First-principles data

MACE-MPA-0 (machine-learned potential) gives FeCo2Al (P4/mmm, no. 123) an elastic constant C44 of 140.7 GPa, a Poisson's ratio (Hill average) of 0.281, a longitudinal speed of sound in a polycrystal of 6.682 km/s, a transverse speed of sound in a polycrystal of 3.686 km/s and an elastic Debye temperature of 539.5 K.
DFT-r2SCAN predicts that Sn4SiS4Se6 (P3m1, no. 156) (remark: doubtful: it includes the strain energy of another functional's geometry) has an energy of formation of -0.40 eV/atom.
DFT-PBEsol gives Cd3GeS3Te (Amm2, no. 38) an onset of strong absorption (10 per μm) of 1.904 eV, a reflectance at 589 nm of 36.07 %, a refractive index at 589 nm of 3.871, an extinction coefficient at 589 nm of 0.701, a refractive index at 193 nm of 1.734 and an extinction coefficient at 193 nm of 2.043.
DFT-PBEsol gives CsCl-type CoSi (Pm-3m, no. 221) (spins alternating (110) planes) a density of 6.890 g/cm³ and a mean distance to the nearest neighbour of 2.390 Å. In the lab, CoSi (FeSi type, P213) shows a density of 6.506 g/cm³.
DFT-PBEsol gives Pb2LiCuS2F2 (P-4m2, no. 115) (remark: doubtful) a hole mass (harmonic mean over directions) of 1.203 m_e.
TM gives Mn6NiBi2 (P-62m, no. 189) (-3% biaxial strain in the (10-10) plane) a net moment of 0.04 μB/atom.
rVV10 gives HfPtS2Se2 (Cm, no. 8) a bulk modulus of 36 GPa.
PET-OMAD-S (machine-learned potential) predicts that Ca3MgZn3 (Imm2) has a lowest optical phonon at the zone centre (negative if imaginary) of 61.38 cm⁻¹.
PET-OMat-S (machine-learned potential) predicts that CdS (R3m) has an elastic constant C44 of 15.71 GPa, a Poisson's ratio (Hill average) of 0.349, a longitudinal speed of sound in a polycrystal of 4.104 km/s, a transverse speed of sound in a polycrystal of 1.976 km/s and an elastic Debye temperature of 222.7 K. Measurements on CdS (P63mc) find a transverse speed of sound of 1.8 km/s (300 K) and a Debye temperature of 219 K. Measurements on CdS (hexagonal, P63mc) find a Poisson's ratio of 0.38 (polycrystal, 293 K). Measurements on CdS (wurtzite, P63mc) find a longitudinal speed of sound of 4.24 km/s.
HISS gives C7H9NO2Se (P1) (remark: doubtful) a hole mass (harmonic mean over directions) of 2.751 m_e.
MS-PBEl gives PuIr3B2 (P6/mmm, no. 191) an energy of formation of -0.57 eV/atom.
HSEsol gives Nb3AlN2 (P63/mmc) a calculated band gap of 0.00 eV.
PET-OMat-S (machine-learned potential) gives rock-salt NpSe (remark: without LO-TO splitting) a top optical phonon of 185 cm-1.
HSE06+D3(BJ) predicts that VMo3S7Se (Cm, no. 8) (-1% uniaxial strain along [001]) has a calculated band gap of 0.00 eV.
WC gives BaPt (P6_3/mmc, no. 194) an elastic constant C44 of 18.28 GPa, a Poisson's ratio (Hill average) of 0.350, a longitudinal speed of sound in a polycrystal of 3.213 km/s, a transverse speed of sound in a polycrystal of 1.544 km/s and an elastic Debye temperature of 167.4 K.
DFT-HSE06 predicts that CaRuPtSi2 (I-4m2, no. 119) (remark: doubtful: it includes the strain energy of another functional's geometry) has an energy of formation of -0.99 eV/atom.